Calculated properties

gallium nitride (GaN), -3% strain along [0001], no Poisson relaxation | PBEsol (remark: doubtful) | uniaxial stress, positive in tension: -12.24 GPa
B2NP in No. 8, [010] axis strained uniaxially by +0.75% | r²SCAN+D3(BJ) (remark: doubtful) | uniaxial stress, positive in tension: 4.182 GPa
GaBPSb in No. 156, [0001] axis strained uniaxially by -4.5% | PBEsol (remark: doubtful) | uniaxial stress, positive in tension: -11.51 GPa